First-principles data

Tl₃FrI₄ [#65], neutral thallium vacancy defect (Vac_Tl) (site 1 of 2), 32-atom cell by BEEF-vdW → total magnetic moment per cell 0.972 μB, largest local magnetic moment (spin contribution) 0.082 μB
Sc2AlSi2 [P4/mbm], neutral B interstitial, 30-atom cell, from the pure elements by r2SCAN+rVV10 → formation enthalpy 0.98 eV
WMo2Ga [P42/mmc] by PBEsol+DMFT → maximum long-time d-shell magnetic moment in the paramagnetic phase 0.000 μB, instantaneous d-shell moment (maximum over sites) 1.751 μB, quasiparticle mass enhancement 1/Z 1.069
Bi₂Nb₉S₁₆ [#12], far pair by r2SCAN+D3(BJ) → shortest Bi–Bi distance 4.476 Å
Ni₆Fe(112̄0) surface [#148], 9.8 Å film by r²SCAN → workfunction 4.54 eV
Au₆Ca₂Sb(101̄0) surface [#164], 11.0 Å film by PBEsol → workfunction 3.90 eV
AlInS₂Se [#36], isolated sheet, 2 layers by HSE06+D3 → EA 4.33 eV
MnSc₂Ge₂(100) surface [#127], 9.8 Å film by PBEsol (remark: not the ground state) → net magnetic moment μ 0.63 Bohr magnetons per atom